Task: estimate the r2SCAN+rVV10 result for a surface Rh atom (bonded to 12 Rh; 2.2 Å below the surface's top heavy atom; one of 16 alike) of clean Rh(111).
Answer: shortest bond length Rh-Rh 2.64 Å and longest bond length Rh-Rh 2.68 Å